Simulation summary

crystal, symmetry, case, functional, calculated E_g (direct) [eV]
monoclinic Ba2Br7Ca2I, Cm, lattice fixed to that of Sr2Ca2IBr7, r²SCAN+rVV10, 4.161
orthorhombic F5I, Cmc21, -, B3PW91, 6.698